First-principles data

formula & space group & system & functional & result \\
\hline
YInSc2Te2 & P4mm, tetragonal & +1.6% biaxial strain in the (001) plane, other dimensions held & DFT-HSE06 & electronic DOS in a window of about ±0.2 eV centered on the Fermi energy 0.583 states/eV per atom \\
Mn2Co3In & Cmmm, orthorhombic & - & HISS & total magnetic moment per atom 2.33 μB/atom \\
B3P2N & P3m1, trigonal & - & PET-OMat-S (machine-learned potential) & B_0 188 GPa \\
Mg2HgGe & Fm-3m, cubic & - & DFT (LDA) & average volume per atom 19.0 A^3/atom \\